1. tetragonal CaLa3Si8 [P-4m2, no. 115]: r2SCAN+rVV10 magnetic moment per atom 0.00 μB per atom